Computed values

1. hydroxylated monoclinic HfO2 (-111) facet with 2.3 terminal OH and 2.3 μ-OH groups per nm², surface O atom (bonded to Hf, and to Hf of the adsorbate; accepting an H bond from O; 0.1 Å above the adsorbate-free surface's top heavy atom) beside reacted Hf(NMe2)4 (split into C6H18HfN3 (on Hf and O) and C2H7N (with H from the slab, with no bond to the surface)), coverage = 0.76/nm2: r2SCAN+rVV10 (remark: other products may be lower) bond length O-Hf 2.08 Å, bond length O-Hf (to the adsorbate) 1.92 Å, hydrogen-bond length from H to its acceptor (accepted from O) 1.89 Å